DFT results

Compound	Symmetry	System	Theory	Remark	Substitution energy E_sub [eV]
Ti2Pd2InSb	Fdd2	Ge substituting for In, 1 in 4	r²SCAN+D3(BJ)-ATM	doubtful: it includes the strain energy of another functional's geometry	-0.03